DFT results

When a Zn atom (bonded to 4 O; 2.41 Å from the defect) at interstitial H (charge +1; as a hydroxyl; nearest metals Zn at 2.4 Å, In at 2.6 Å, In at 2.7 Å, Zn at 2.9 Å and Zn at 3.0 Å) in amorphous InGaZnO4 generated with a cooling rate of 3 K/ps is calculated with r2SCAN meta-GGA (remark: such values missed their lab check; a learned potential made the glass), the ⁶⁷Zn NMR quadrupolar coupling parameter C_Q is 14.8 MHz and the asymmetry parameter η of the electric field gradient tensor is 0.71.